rutile TiO2 (P42/mnm), interstitial H, in the growth that favours it most, with chemical potentials relative to the elements of -0.71 eV for H by r2SCAN with HSE06 band edges (remark: not checked against measurements) -> formation energy with Fermi level at valence band top (charge +1) -1.96 eV, formation energy with Fermi level in mid gap -0.27 eV
ordered Mg₀.₇₅Cd₀.₂₅Te (P4̄3m, cubic), point defect Mn_Cd, atomically ordered alloy, growth limit most favourable to defect formation, manganese and cadmium chemical potentials of -0.23 and 0 eV, respectively, measured from the elements by r2SCAN+rVV10 with HSE06 band edges (remark: the defect may not keep this charge in a larger cell; not checked against measurements) -> formation energy with Fermi level at valence band top (charge +2) 0.74 eV, formation energy with Fermi level at valence band top (charge -1) 3.54 eV
2H-MoS₂, point defect Re_Mo, growth conditions Δμ_Re = 0 eV and Δμ_Mo = 0 eV, measured from the elemental solids or gases by r2SCAN+rVV10 with HSE06 band edges (remark: not checked against measurements) -> formation energy with Fermi level at valence band top (charge +1) 0.90 eV, formation energy with Fermi level at valence band top (charge 0) 1.99 eV, formation energy with Fermi level at valence band top (charge -1) 3.45 eV, formation energy with Fermi level in mid gap 1.64 eV
cubic diamond (C), point defect S_C, growth conditions chosen to minimise the dopant's formation energy, chemical potentials of 0 eV (S) and 0.12 eV (C) referenced to the elements by r2SCAN with HSE06 band edges (remark: an unsure finite-size correction; not checked against measurements) -> formation energy with Fermi level at valence band top (charge +2) 4.86 eV